{"formula": "AgPN2", "sg": "I-42d, no. 122", "xc": "r²SCAN", "mean atomic volume [Å³/atom]": 11.0}